Task: estimate the BEEF-vdW, on RPBE's structures result for a (10-11)-oriented surface of Pt3Te2 (platinum telluride) (R32) (slab: large).
Answer: H adsorption energy (BEEF-vdW) 0.04 eV, BEEF-vdW-computed energy of adsorption for OOH 3.71 eV and BEEF-vdW adsorption energy difference E_ads(H) − E_ads(OOH) -3.68 eV

Task: estimate the BEEF-vdW, on RPBE's structures result for the cubic BaPtAs (210) surface (slab: large).
Answer: H adsorption energy (BEEF-vdW) 0.08 eV, BEEF-vdW-computed energy of adsorption for CO -0.81 eV and BEEF-vdW adsorption energy difference E_ads(H) − E_ads(CO) 0.89 eV

Q: What does BEEF-vdW, on RPBE's structures give for the (0001) surface of Ti2CS (P63/mmc) (slab: large)?
A: The H adsorption energy (BEEF-vdW) is -0.80 eV.

Task: estimate the BEEF-vdW, on RPBE's structures result for a (001)-oriented surface of CaCu9In2 intermetallic (P4/mbm) (remark: relaxed again to a volume 8% larger than its try's).
Answer: H adsorption energy (BEEF-vdW) 0.14 eV

Q: What does BEEF-vdW, on RPBE's structures give for the (111) surface of MnAlSi (P4/nmm) (slab: large)?
A: The H adsorption energy (BEEF-vdW) is -0.45 eV, the S adsorption energy (BEEF-vdW) is -1.81 eV and the E_ads(H) − E_ads(S) (BEEF-vdW) is 1.36 eV.

Q: What does BEEF-vdW, on RPBE's structures give for the Ti2CN (100) surface (I4_1/amd)?
A: The H adsorption energy (BEEF-vdW) is 0.09 eV.

Task: estimate the BEEF-vdW, on RPBE's structures result for a (10-10)-oriented surface of Ni3Sn intermetallic (P6_3/mmc) (slab: large).
Answer: H adsorption energy (BEEF-vdW) -0.35 eV, S adsorption energy (BEEF-vdW) -1.54 eV and E_ads(H) − E_ads(S) (BEEF-vdW) 1.19 eV

Task: estimate the BEEF-vdW, on RPBE's structures result for a (010)-oriented surface of Ir3PtSn4 intermetallic (Pmna).
Answer: H adsorption energy (BEEF-vdW) -0.58 eV

Q: What does BEEF-vdW, on RPBE's structures give for the MnP-type PtSi (011) surface (slab: large)?
A: The H adsorption energy (BEEF-vdW) is -0.63 eV, the BEEF-vdW-computed energy of adsorption for CO is -0.49 eV and the BEEF-vdW adsorption energy difference E_ads(H) − E_ads(CO) is -0.13 eV.

Task: estimate the BEEF-vdW, on RPBE's structures result for a (010)-oriented surface of Nb5Si4 (niobium silicide) (Pnma) (slab: large).
Answer: H adsorption energy (BEEF-vdW) -0.37 eV

Task: estimate the BEEF-vdW, on RPBE's structures result for the (100) surface of Ni3S4 (Fd-3m) (slab: large).
Answer: H adsorption energy (BEEF-vdW) -0.16 eV

Task: estimate the BEEF-vdW, on RPBE's structures result for a (001)-oriented surface of Hf4Al3Ge5 (hafnium aluminum germanide) (Pmm2) (slab: large).
Answer: H adsorption energy (BEEF-vdW) 0.35 eV, S adsorption energy (BEEF-vdW) -1.39 eV and E_ads(H) − E_ads(S) (BEEF-vdW) 1.74 eV

Task: estimate the BEEF-vdW, on RPBE's structures result for a (100)-oriented surface of Ir3AuSn4 intermetallic (P2_1/c) (slab: large).
Answer: H adsorption energy (BEEF-vdW) 0.05 eV, S adsorption energy (BEEF-vdW) -0.44 eV and E_ads(H) − E_ads(S) (BEEF-vdW) 0.49 eV

Q: What does BEEF-vdW, on RPBE's structures give for the Ti5C4N (010) surface (Cmcm)?
A: The H adsorption energy (BEEF-vdW) is -0.09 eV.

Q: What does BEEF-vdW, on RPBE's structures give for a (111)-oriented surface of BiCu3Te4 (bismuth copper telluride) (P-43m) (slab: large)?
A: The H adsorption energy (BEEF-vdW) is 0.15 eV, the BEEF-vdW-computed energy of adsorption for CO is -0.51 eV and the BEEF-vdW adsorption energy difference E_ads(H) − E_ads(CO) is 0.66 eV.

Task: estimate the BEEF-vdW, on RPBE's structures result for a (114)-oriented surface of YPd2In intermetallic (I4/mmm) (slab: large).
Answer: H adsorption energy (BEEF-vdW) -0.24 eV, BEEF-vdW-computed energy of adsorption for CO -1.19 eV and BEEF-vdW adsorption energy difference E_ads(H) − E_ads(CO) 0.95 eV

Q: What does BEEF-vdW, on RPBE's structures give for the (100) surface of Pt4SnSi3 (P21) (slab: large)?
A: The H adsorption energy (BEEF-vdW) is -0.62 eV, the BEEF-vdW-computed energy of adsorption for CO is -0.41 eV and the BEEF-vdW adsorption energy difference E_ads(H) − E_ads(CO) is -0.21 eV.

Task: estimate the BEEF-vdW, on RPBE's structures result for the (100) surface of Co2OsGe4Te2 (P21/c) (slab: large).
Answer: H adsorption energy (BEEF-vdW) 0.01 eV and E_ads(H) − E_ads(S) (BEEF-vdW) 0.46 eV

Task: estimate the BEEF-vdW, on RPBE's structures result for the (111) surface of YRh2 (Fd-3m) (slab: large).
Answer: H adsorption energy (BEEF-vdW) -0.56 eV, BEEF-vdW-computed energy of adsorption for CH3 0.04 eV and BEEF-vdW adsorption energy difference E_ads(H) − E_ads(CH3) -0.60 eV

Q: What does BEEF-vdW, on RPBE's structures give for a (10-12)-oriented surface of TiCuSn intermetallic (P6_3mc) (slab: large)?
A: The H adsorption energy (BEEF-vdW) is -0.44 eV.

Task: estimate the BEEF-vdW, on RPBE's structures result for the C38-type MnAlGe (001) surface (slab: large).
Answer: H adsorption energy (BEEF-vdW) -0.37 eV, S adsorption energy (BEEF-vdW) -1.06 eV and E_ads(H) − E_ads(S) (BEEF-vdW) 0.69 eV

Q: What does BEEF-vdW, on RPBE's structures give for the face-centered cubic Pt (111) surface?
A: The H adsorption energy (BEEF-vdW) is -0.24 eV, the BEEF-vdW-computed energy of adsorption for CO is -1.49 eV and the BEEF-vdW adsorption energy difference E_ads(H) − E_ads(CO) is 1.25 eV.

Q: What does BEEF-vdW, on RPBE's structures give for a (113)-oriented surface of Ti3ZnGa6Al2 intermetallic (P4/mmm) (slab: large)?
A: The H adsorption energy (BEEF-vdW) is -0.03 eV, the N adsorption energy (BEEF-vdW) is -0.64 eV and the E_ads(H) − E_ads(N) (BEEF-vdW) is 0.61 eV.

Q: What does BEEF-vdW, on RPBE's structures give for a (10-10)-oriented surface of Nb3Te4 (niobium telluride) (P6_3/m) (slab: large)?
A: The H adsorption energy (BEEF-vdW) is -0.86 eV, the N adsorption energy (BEEF-vdW) is -1.71 eV and the E_ads(H) − E_ads(N) (BEEF-vdW) is 0.85 eV.

Task: estimate the BEEF-vdW, on RPBE's structures result for a (001)-oriented surface of Mn2Al2Si (manganese aluminum silicide) (P4/nmm) (slab: large).
Answer: H adsorption energy (BEEF-vdW) -0.49 eV, S adsorption energy (BEEF-vdW) -1.76 eV and E_ads(H) − E_ads(S) (BEEF-vdW) 1.28 eV

Q: What does BEEF-vdW, on RPBE's structures give for a (11-22)-oriented surface of Ni3InN (nickel indium nitride) (P6_3/mmc)?
A: The H adsorption energy (BEEF-vdW) is -0.80 eV.

Q: What does BEEF-vdW, on RPBE's structures give for a (001)-oriented surface of Hf2Zr4Ru5Pt2 intermetallic (I4/mmm)?
A: The H adsorption energy (BEEF-vdW) is -0.26 eV, the BEEF-vdW-computed energy of adsorption for OH is 0.08 eV and the BEEF-vdW adsorption energy difference E_ads(H) − E_ads(OH) is -0.34 eV.

Task: estimate the BEEF-vdW, on RPBE's structures result for the Li5B6C6 (0001) surface (P-31m) (slab: large).
Answer: H adsorption energy (BEEF-vdW) -0.01 eV, BEEF-vdW-computed energy of adsorption for CH3 0.83 eV and BEEF-vdW adsorption energy difference E_ads(H) − E_ads(CH3) -0.84 eV

Q: What does BEEF-vdW, on RPBE's structures give for the (301) surface of Ti2NbPt6 (Immm) (slab: large)?
A: The H adsorption energy (BEEF-vdW) is -0.28 eV.

Task: estimate the BEEF-vdW, on RPBE's structures result for a (001)-oriented surface of MoMn7As4 (molybdenum manganese arsenide) (P4mm) (slab: large).
Answer: H adsorption energy (BEEF-vdW) -0.14 eV, N adsorption energy (BEEF-vdW) 1.49 eV and E_ads(H) − E_ads(N) (BEEF-vdW) -1.62 eV

Q: What does BEEF-vdW, on RPBE's structures give for the (0001) surface of BiPtTe (P3m1)?
A: The H adsorption energy (BEEF-vdW) is 0.56 eV, the BEEF-vdW-computed energy of adsorption for CO is -0.08 eV and the BEEF-vdW adsorption energy difference E_ads(H) − E_ads(CO) is 0.64 eV.

Task: estimate the BEEF-vdW, on RPBE's structures result for a (110)-oriented surface of NbSn2 intermetallic (I4/mcm) (slab: large).
Answer: H adsorption energy (BEEF-vdW) -0.69 eV